formula & space group & theory & remark & result \\
\hline
Nb$_{3}$Ta$_{3}$Li$_{2}$O$_{16}$ & C2 & mTASK & - & hole mass (harmonic mean over directions) 2.057 m_e \\
SnZnMn & P4/nmm & r²SCAN-L & not the ground state & magnetic moment 1.07 μB per atom \\